Computed values

Calculations on AlSiS [R3̄m, rhombohedral] with r2SCAN+rVV10 yield a theoretical bandgap energy of 1.09 eV.
With HSE06, we obtain for V₂PdO₆ [C2/c, monoclinic] a theoretical bandgap energy of 2.30 eV.